DFT results

r2SCAN+rVV10 run on Hg7 Te16 Tl16 W1 (No. 8) finished: density = 8.60 g/cc, energy above the convex hull of competing phases = 121 meV per atom, cohesive energy of the solid = 2.44 eV per atom
r2SCAN+rVV10 run on Bi4 Cs1 K4 (No. 12) finished: density = 4.84 g/cc, energy above the convex hull of competing phases = 20 meV per atom, cohesive energy of the solid = 2.11 eV per atom, DOS at the Fermi level = 0.30 per eV per atom
r2SCAN+rVV10 run on Bi3 Ca1 O6 (No. 15) finished: density = 7.81 g/cc, energy above the convex hull of competing phases = 69 meV per atom, cohesive energy of the solid = 4.34 eV per atom
r2SCAN run on Fe13Ga3 (Pm-3m) finished: density = 8.06 g/cc, energy above the convex hull of competing phases = 23 meV per atom, cohesive energy of the solid = 4.40 eV per atom, DOS at the Fermi level = 0.63 per eV per atom